Calculated properties

Crystal & Space group & Case & Theory & Remark & Result \\
\hline
TiSiC2 & R3m & - & PBEsol+DMFT & - & max. long-lived d moment (PM state) 0.025 μ_B; maximum equal-time d-shell moment 1.463 μ_B \\
B1 Te1 Zr2 & R3̄m & - & PET-OMat-S (machine-learned potential) & - & compression modulus 113 GPa \\
β-C₂H₂O₄ & - & under an applied pressure of 1 GPa & HSE06+D3(BJ) & without LO-TO splitting & highest optical phonon frequency at Γ 2994 cm-1 \\
barium indium oxide (Ba₂In₂O₅) & P2₁/c & - & DFT (r2SCAN) & - & average electron effective mass 0.43 m0 \\
barium aluminum molybdenum oxide (Ba₃Al₂MoO₉) & P3̄m1 & under an applied pressure of 6 GPa & DFT (PBEsol) & without LO-TO splitting & highest optical phonon frequency at Γ 769 cm-1 \\
CsLiZrF6 & P312 & - & HSE06+BSE & - & binding energy of the lowest zero-momentum exciton 3.677 eV; lowest bright exciton energy 6.356 eV; BSE refractive index at 589 nm 1.520 \\
K2 Li2 Se1 Te1 & P4mm & uniaxial strain ∥ [110]: +2.4% & DFT (LDA) & without LO-TO splitting & highest optical phonon frequency at Γ 356 cm-1 \\
AuSnAs & R3m & - & PBEsol+D3 & - & hole effective mass mh* harmonically averaged over directions 0.225 m0 \\